DFT results

compound; space group; theory; remark; result
WAlS4; #65; MACE-MPA-0 (machine-learned potential); without LO-TO splitting; highest zone-center phonon frequency 403 cm⁻¹
BeZn2; #139; PET-OMat-S (machine-learned potential); -; "elastic constant C44 2.28 GPa; Poisson's ratio (Hill average) 0.423"